Computed values

MoCl5 adsorbed on a full inhibitor layer of benzenethiol (bound by PhSH → C6H5S* + ½ H2; 2.0 per nm²), less one molecule per cell, on clean Mo(110) (10 Pa gas pressure, 1.54 nm² cell) was studied in transition-state theory on rev-vdW-DF2//r2SCAN+rVV10 (remark: not checked against measurements; its electronic state is in doubt; with estimated vibrations), where its log10 θ_eq of the intact molecule at 400 °C, neglecting reactions equals 0.0.

The reaction Ru(EtCp)* + H2 → RuH(EtCp)* + H* (with that H on an atom that held the fragment) on a-TiO2 at 4.1 OH nm⁻² with surface-bound O-Ru(EtCp)* from the Ru(EtCp)(pyrrolyl) + O-H* ligand-exchange step with pyrrole elimination (10 Pa gas pressure, 1.46 nm² cell) was studied in transition-state theory on optB88-vdW//r2SCAN+rVV10 (remark: not checked against measurements; one patch of a glass that a learned potential made; with estimated vibrations), where its log10 of the rate constant from the adsorbed state in s⁻¹ at 250 °C equals 1.8.

MoO2Cl2 adsorbed on W(110), with half a layer of O in threefold hollows (2×1) (1.13 nm² cell) was studied in transition-state theory on rev-vdW-DF2//r2SCAN+rVV10 (remark: not checked against measurements; a bond of the adsorbed molecule is much longer than in the gas), where its Arrhenius activation energy for molecular desorption (250 °C) equals 1.98 eV, its log10 of the molecular desorption rate constant in s⁻¹ at 150 °C equals -4.8, its log10 of the molecular desorption rate constant in s⁻¹ at 250 °C equals -0.3, its log10 of the molecular desorption rate constant in s⁻¹ at 350 °C equals 2.8 and its log10 of the molecular desorption rate constant in s⁻¹ at 450 °C equals 4.9.

Within rev-vdW-DF2//r2SCAN+rVV10, the reaction O-H* + Zr(NMe2)4 → O-Zr(NMe2)3* + HNMe2 (with further changes of bonds; Zr(NMe2)4 = tetrakis(dimethylamido)zirconium) on O-covered TiN(111) (1 ML O in the sites the next N layer would occupy), 1/3 of the O carrying H (cell footprint 0.93 nm²) (remark: not checked against measurements; other bonds change too) is found to have a reaction energy including product desorption, relative to the separated reactants of -3.00 eV.

The reaction Ru(dmpd)2 → Ru(dmpd)* + dmpd* (Ru(dmpd)2 = bis(2,4-dimethylpentadienyl)ruthenium) on amorphous Al2O3 with 7.2 OH per nm² (2.22 nm² cell, gas at 10 Pa) was studied in transition-state theory on HSE06-D3(BJ)//r2SCAN+rVV10 (remark: r2SCAN+rVV10 missed its lab check on sticking probabilities; a higher saddle may lie on the way; an approximate top, which may be no true saddle; one patch of a glass that a learned potential made; other bonds change too; the product can fall back, so it assumes a further step that takes 1 s; the slab has a lower form; with estimated vibrations), where its lg(r_net / s⁻¹) per site, competing pathways excluded, T = 150 °C equals -27.5, its lg(r_net / s⁻¹) per site, competing pathways excluded, T = 250 °C equals -24.8, its lg(r_net / s⁻¹) per site, competing pathways excluded, T = 350 °C equals -23.2 and its lg(r_net / s⁻¹) per site, competing pathways excluded, T = 450 °C equals -22.1.

Within r2SCAN+rVV10, the reaction Hf(NMe2)4 → Hf(NMe2)3* + NMe2* (Hf(NMe2)4 = tetrakis(dimethylamido)hafnium) at a full inhibitor layer of butyltrihydroxysilane (bound by Si(nBu)(OH)3 → SiC4H11O3* + ½ H2; 5.1 per nm²) on bare Ru(0001) (1.57 nm² cell) (remark: not checked against measurements; a surface atom is drawn up, over an unknown barrier; from a constrained structure, not a true saddle; includes a rearrangement of the surface; the inhibitors move aside, over an unknown barrier) is found to have a saddle-point energy relative to the isolated reactants of 5.94 eV, an E_TS − E_IS, with the adsorbed state as initial state (IS) of 6.61 eV and an inhibitor-induced shift in transition-state energy (inhibited minus uninhibited surface, each at its best site) of 9.13 eV.

Within transition-state theory on HSE06-D3(BJ)//r2SCAN+rVV10, HfCl4 adsorbed on a full inhibitor layer of octylphosphonic acid (bound by OctPO3H2 + OH* → PC8H18O3* + H2O; 4.1 per nm²), less one molecule per cell, on a-SiO2 with a surface OH coverage of 4.1 per nm² (10 Pa gas pressure, 1.45 nm² cell) (remark: not checked against measurements; it binds more strongly between the inhibitors; one patch of a glass that a learned potential made; rates may be too high at low temperature; the reference layer relaxed to a lower form; the slab has a lower form; with estimated vibrations) is found to have a log10 θ_eq of the intact molecule at 250 °C, neglecting reactions of -6.3.

The reaction Ru(EtCp)2 → C14H17Ru* + H* (by C-H scission, on the surface's metal atoms; Ru(EtCp)2 = bis(ethylcyclopentadienyl)ruthenium) on pristine tetragonal W2N(001) adopting the β-Mo2N structure (10 Pa gas pressure, 1.46 nm² cell) was studied in transition-state theory on r2SCAN+rVV10 (remark: this method missed its lab check on sticking probabilities; crowded by its periodic images; the adsorbed molecule has a nearly broken bond; the slab has a lower form), where its Arrhenius E_a of the reaction from the adsorbed state at 250 °C equals 0.14 eV, its log₁₀ of the Arrhenius prefactor for the surface reaction starting from the adsorbed state, in s⁻¹, at 250 °C equals 13.3 and its log10 of the rate constant from the adsorbed state in s⁻¹ at 250 °C equals 11.9.

Within RPBE//r2SCAN+rVV10, the reaction Ru(chd)(CO)3 → C9H7O3Ru* + H* (by C-H scission; Ru(chd)(CO)3 = tricarbonyl(1,3-cyclohexadiene)ruthenium) on clean Co(0001) (cell footprint 0.84 nm²) (remark: r2SCAN+rVV10 missed its lab check on barriers; a higher saddle may lie on the way; a lower path may exist) is found to have an E_TS − E_IS, with the adsorbed state as initial state (IS) of 0.77 eV and a saddle-point energy relative to the isolated reactants of 0.79 eV.

Within transition-state theory on rev-vdW-DF2//r2SCAN+rVV10, the reaction O-H* + Ru(PhEt)(Et-chd) → O-Ru(PhEt)(Et-chd·H)* (Ru(PhEt)(Et-chd) = (1-ethyl-1,4-cyclohexadiene)(ethylbenzene)ruthenium) on amorphous MoO3 with 4.1 OH per nm² (a model of molybdenum's native oxide) (1.46 nm² cell, gas at 10 Pa) (remark: this method missed its lab check on sticking probabilities; a lower path may exist; an upper limit; from a constrained structure, not a true saddle; one patch of a glass that a learned potential made; with estimated vibrations) is found to have a log10 of the rate constant from the adsorbed state in s⁻¹ at 250 °C of -4.1.

The reaction Mo(cht)(CO)2* + H2 → MoH(CO)2(cht·H)* on amorphous HfO2 (6.7 OH·nm⁻²) following chemisorption of Mo(cht)(CO)3 as Mo(cht)(CO)2* + CO (10 Pa gas pressure, 1.19 nm² cell) was studied in transition-state theory on r2SCAN+rVV10 (remark: not checked against measurements; a barrierless path may exist; a lower path may exist; one patch of a glass that a learned potential made; the precursor's own reaction is doubtful; the reference surface relaxed to a lower form; the saddle may be that of another motion; the surface rearranged as it relaxed), where its log₁₀ of the Arrhenius prefactor for the surface reaction starting from the adsorbed state, in s⁻¹, at 250 °C equals 12.9 and its log10 of the rate constant from the adsorbed state in s⁻¹ at 250 °C equals -3.5.

Within optB88-vdW//r2SCAN+rVV10, the reaction Ru(EtCp)2 → C14H17Ru* + H* (by C-H scission; Ru(EtCp)2 = bis(ethylcyclopentadienyl)ruthenium) on clean NiSi(010) (Pnma setting, b the shortest axis) (cell footprint 1.13 nm²) (remark: r2SCAN+rVV10 missed its lab check on barriers; a higher saddle may lie on the way; crowded by its periodic images; the slab has a lower form) is found to have a saddle-point energy relative to the isolated reactants of -0.97 eV.